First-principles data

r2SCAN predicts that intermetallic Ni5AuSn2 (space group Amm2) has a density of 11.13 g/cm3, a mean NN distance of 2.577 angstrom, a lattice parameter a of 4.323 angstrom, a lattice parameter b of 5.498 angstrom, a c of 9.135 angstrom and a ⟨d⟩ from the Au site to its 12 NNs of 2.695 angstrom.
r2SCAN predicts that HgCdSSe (space group Pmm2) has a Θ_D (elastic) of 169.0 K.